Computed values

hexagonal La2O3 (space group P-3m1), Y on La's site next to a vacancy of O, charge +1, spin 1/2, on the O site with 6 La at a mean 2.73 Å, about Cs symmetry, nucleus: La with 7 O at 2.35 to 2.74 Å, 7.33 Å from the atom with the most spin
functional: r²SCAN on HSE06 geometries
atomic spin population (Voronoi partitioning): 0.001 electrons

monoclinic HfO2, defect pair of copper in an interstitial position and an aluminum atom occupying a hafnium lattice site (Cu_i–Al_Hf), charge +1, spin 1/2, about C1 symmetry, nucleus: Hf with 7 O at 2.07 to 2.22 Å and 1 Cu at 2.69 Å, 2.69 Å from the atom with the most spin
functional: DD-PBE0 on HSE06 geometries
atomic spin population (Voronoi partitioning): -0.005 electrons

cubic Y2O3 (space group Ia-3), Si on Y's site next to Zr on Y's site, charge +1, spin 1/2, on the Y site with 6 O at a mean 2.28 Å and the Y site with 6 O at a mean 2.28 Å, about C1 symmetry, nucleus: Zr with 6 O at 2.05 to 2.76 Å, part of the defect and with the most spin
functional: r²SCAN on HSE06 geometries
remark: this charge is never the stable one
atomic spin population (Voronoi partitioning): 0.443 electrons

alpha-Al2O3, defect pair of a magnesium atom occupying an aluminum lattice site and a carbon atom occupying an oxygen lattice site (MgAl–CO), charge 0, spin 1/2, about C1 symmetry, nucleus: Al with 5 O at 1.79 to 2.06 Å and 1 C at 2.00 Å, 2.0 Å from the atom with the most spin
functional: DD-PBE0 on HSE06 geometries
atomic spin population (Voronoi partitioning): 0.026 electrons

4H-SiC (space group P63mc, hexagonal), defect pair of a titanium atom occupying a silicon lattice site and a fluorine atom occupying a carbon lattice site (TiSi–FC), 4H polytype, charge 0, spin 1/2, on the hexagonal site of Si and the quasi-cubic site of C, about Cs symmetry, nucleus: Si with 4 C at 1.87 to 1.90 Å, 3.25 Å from the atom with the most spin, mean of 2 alike
functional: PBEsol on HSE06 geometries
atomic spin population (Voronoi partitioning): 0.001 electrons

h-BN, defect pair of a nitrogen monovacancy and a silicon atom occupying a boron lattice site (VN–SiB), at the measured lattice, charge +1, spin 1/2, about C2 symmetry, nucleus: Si with 2 N at 1.71 Å, part of the defect, 2.21 Å from the atom with the most spin
functional: r²SCAN on HSE06 geometries
atomic spin population (Voronoi partitioning): 0.164 electrons

c-Si, defect pair of vanadium in an interstitial position and a gold substitutional, charge +2, spin 1, about C2v symmetry, nucleus: Si with 4 Si at 2.34 to 2.42 Å and 1 V at 2.47 Å, 2.47 Å from the atom with the most spin, mean of 2 alike
functional: r²SCAN on HSE06 geometries
atomic spin population (Voronoi partitioning): 0.023 electrons

m-ZrO2, defect pair of a titanium atom occupying a zirconium lattice site and a fluorine atom occupying an oxygen lattice site (TiZr–FO), charge 0, spin 1/2, on the O site with 3 Zr at a mean 2.09 Å, about C1 symmetry, nucleus: Zr with 7 O at 2.06 to 2.29 Å, 3.38 Å from the atom with the most spin
functional: DD-PBE0 on HSE06 geometries
atomic spin population (Voronoi partitioning): 0.004 electrons

beta-Si3N4 (space group P63/m), Se on N's site, charge -2, spin 1/2, on the N site with 3 Si at a mean 1.74 Å, about C1 symmetry, nucleus: Si with 4 N at 1.71 to 1.74 Å, 3.02 Å from the atom with the most spin
functional: r²SCAN on HSE06 geometries
remark: this charge is never the stable one
atomic spin population (Voronoi partitioning): 0.018 electrons

wurtzite GaN (space group P63mc), Rh on Ga's site, charge 0, spin 1, about C3v symmetry, nucleus: Rh with 4 N at 1.99 to 2.07 Å, part of the defect and with the most spin
functional: r²SCAN on HSE06 geometries
atomic spin population (Voronoi partitioning): 1.239 electrons

rutile TiO2, osmium atom occupying a titanium lattice site (OsTi), charge +3, spin 1/2, about D2h symmetry, nucleus: Ti with 6 O at 1.91 to 2.09 Å, 3.64 Å from the atom with the most spin, mean of 4 alike
functional: DD-PBE0 on HSE06 geometries
atomic spin population (Voronoi partitioning): 0.007 electrons

zinc-blende GaAs, defect pair of a gallium monovacancy and a selenium atom occupying an arsenic lattice site (VGa–SeAs), charge -1, spin 1/2, about Cs symmetry, nucleus: Ga with 4 As at 2.43 to 2.47 Å, 2.43 Å from the atom with the most spin, mean of 2 alike
functional: HSE06
remark: probably depends on the cell's size
atomic spin population (Voronoi partitioning): 0.007 electrons
s-orbital spin population in the atom's PAW sphere: -0.002 electrons
local p-channel spin population (PAW-sphere projection): 0.001 electrons
integrated d spin density inside the atomic PAW sphere: 0.005 electrons

ordered Hf0.5Zr0.5O2 (space group Pc, monoclinic), defect pair of hydrogen in an interstitial position and a tungsten atom occupying a hafnium lattice site (H_i–W_Hf), polar orthorhombic phase, Hf and Zr in alternate (001) planes, charge +1, spin 1, about C1 symmetry, nucleus: W with 7 O at 2.03 to 2.21 Å and 1 H at 2.41 Å, part of the defect and with the most spin
functional: DD-PBE0 on HSE06 geometries
atomic spin population (Voronoi partitioning): 1.504 electrons

β-Ga2O3 (space group C2/m), Tc on Ga's site, charge +3, spin 1/2, on the Ga site with 4 O at a mean 1.84 Å, about Cs symmetry, nucleus: Tc with 4 O at 1.73 to 1.76 Å, part of the defect and with the most spin
functional: HSE06
atomic spin population (Voronoi partitioning): 0.692 electrons
s-orbital spin population in the atom's PAW sphere: 0.006 electrons
local p-channel spin population (PAW-sphere projection): -0.003 electrons
integrated d spin density inside the atomic PAW sphere: 0.675 electrons
f-projected spin magnetization within the atom's PAW sphere: -0.001 electrons

wurtzite AlN (space group P63mc, hexagonal), defect pair of an aluminum monovacancy and a hafnium atom occupying an aluminum lattice site (VAl–HfAl), charge 0, spin 1, about Cs symmetry, nucleus: Al with 4 N at 1.87 to 1.89 Å, 1.87 Å from the atom with the most spin, mean of 2 alike, the lower in isotropic coupling's size of 2 such
functional: HSE06
atomic spin population (Voronoi partitioning): 0.001 electrons
s-orbital spin population in the atom's PAW sphere: -0.003 electrons
local p-channel spin population (PAW-sphere projection): -0.005 electrons
integrated d spin density inside the atomic PAW sphere: 0.004 electrons

zinc-blende Si0.5Ge0.5 (space group F-43m, cubic), palladium atom occupying a silicon lattice site (PdSi), an ordered alloy, charge -1, spin 1/2, about C1 symmetry, nucleus: Si with 4 Ge at 2.40 to 2.41 Å, 3.99 Å from the atom with the most spin, mean of 2 alike
functional: HSE06
remark: not the lowest state that a search found; the ground state is unsure; sensitive to the k-mesh
atomic spin population (Voronoi partitioning): 0.031 electrons
s-orbital spin population in the atom's PAW sphere: 0.003 electrons
local p-channel spin population (PAW-sphere projection): 0.008 electrons
integrated d spin density inside the atomic PAW sphere: 0.002 electrons